Calculated properties

[transition-state theory on rev-vdW-DF2//r2SCAN+rVV10] a-Si3N4 with 4.3 NH2/nm² and 4.3 NH/nm², reaction [C5H7O2]* + WF6 → F* + [C5H7O2]WF5 at a full inhibitor layer of acetylacetone (enol) (bound by Hacac + NH2* → C5H7O2* + NH3; 3.4 per nm²), 1.16 nm² periodic slab, gas held at 10 Pa (remark: not checked against measurements; a higher saddle may lie on the way; an unconfirmed saddle; its edge-sharing tetrahedra may be unusually reactive; its electronic state is in doubt; one patch of a glass that a learned potential made; the slab has a lower form; with estimated vibrations): log10 of the rate constant from the adsorbed state in s⁻¹ at 400 °C = -10.8
[transition-state theory on HSE06-D3(BJ)//r2SCAN+rVV10] OH-terminated amorphous SiO2 (4.1 OH nm⁻²), reaction nPrCOOH → C4H7O2* + H* (by O-H scission, opening one of the surface's Si-O bonds; nPrCOOH = butanoic acid), 1.45 nm² periodic slab, gas held at 10 Pa (remark: r2SCAN+rVV10 missed its lab check on sticking probabilities; one patch of a glass that a learned potential made; the slab has a lower form; with estimated vibrations): log10 of the rate constant from the adsorbed state in s⁻¹ at 250 °C = 0.7
[transition-state theory on rev-vdW-DF2//r2SCAN+rVV10] OH-terminated amorphous HfO2 (6.7 OH nm⁻²), reaction Hf(NEtMe)4 → HfC12H32N4(H)* (in which the surface's O-H bond parts, with what it took from the surface in brackets; Hf(NEtMe)4 = tetrakis(ethylmethylamido)hafnium) at a full inhibitor layer of acetylacetone (enol) (bound by Hacac + OH* → C5H7O2* + H2O; 3.3 per nm²), less one molecule per cell,, 1.19 nm² periodic slab, gas held at 10 Pa (remark: not checked against measurements; crowded by its periodic images; one patch of a glass that a learned potential made; with estimated vibrations): log10 of the rate constant from the adsorbed state in s⁻¹ at 250 °C = -0.8
[transition-state theory on optB88-vdW//r2SCAN+rVV10] bare W(110) slab, reaction aniline → C6H6N* + H* (by C-H scission), 1.13 nm² periodic slab, gas held at 10 Pa (remark: r2SCAN+rVV10 missed its lab check on sticking probabilities; with estimated vibrations): log10 of the rate constant from the adsorbed state in s⁻¹ at 250 °C = 6.1
[transition-state theory on HSE06-D3(BJ)//r2SCAN+rVV10] amorphous Al2O3 with 7.2 OH per nm², reaction O-H* + Ru(EtCp)2 → O-Ru(EtCp)* + EtCpH (Ru(EtCp)2 = bis(ethylcyclopentadienyl)ruthenium) at a full inhibitor layer of aniline (bound by aniline + OH* → C6H6N* + H2O; 4.5 per nm²), 1.11 nm² cell, gas at 10 Pa (remark: not checked against measurements; from a constrained structure, not a true saddle; one patch of a glass that a learned potential made; the slab has a lower form; with estimated vibrations): log10 of the rate constant from the adsorbed state in s⁻¹ at 250 °C = -80.6
[transition-state theory on rev-vdW-DF2//r2SCAN+rVV10] bare Ru(0001) slab, reaction Ru(tmm)(CO)3 → Ru(tmm)(CO)2* + CO* (Ru(tmm)(CO)3 = tricarbonyl(trimethylenemethane)ruthenium) at a full inhibitor layer of pyridine (bound by pyridine → pyridine*; 2.5 per nm²), 1.57 nm² periodic slab, gas held at 10 Pa (remark: not checked against measurements; from a constrained structure, not a true saddle; the inhibitors move aside, over an unknown barrier; the top may be a constrained point on the way into the layer; with estimated vibrations): log10 of the rate constant from the adsorbed state in s⁻¹ at 250 °C = -2.8
[transition-state theory on rev-vdW-DF2//r2SCAN+rVV10] a-MoO3 surface (4.1 OH nm⁻²) representing the native oxide of molybdenum, reaction HfCpCl3 → Hf(C5H5)Cl2* + Cl* (HfCpCl3 = trichloro(cyclopentadienyl)hafnium), 1.46 nm² periodic slab, gas held at 10 Pa (remark: this method missed its lab check on sticking probabilities; from a constrained structure, not a true saddle; one patch of a glass that a learned potential made; with estimated vibrations): log10 of the rate constant from the adsorbed state in s⁻¹ at 250 °C = 7.7
[transition-state theory on optB88-vdW//r2SCAN+rVV10] bare Cu(111) slab, reaction Hf(OtBu)4 → Hf(OtBu)3* + OtBu* (Hf(OtBu)4 = tetrakis(tert-butoxo)hafnium) at a full inhibitor layer of butanethiol (bound by BuSH → C4H9S* + ½ H2; 6.1 per nm²), less one molecule per cell,, 1.48 nm² periodic slab, gas held at 10 Pa (remark: not checked against measurements; a surface atom is drawn up, over an unknown barrier; from a constrained structure, not a true saddle; with estimated vibrations): log10 of the rate constant from the adsorbed state in s⁻¹ at 250 °C = -28.4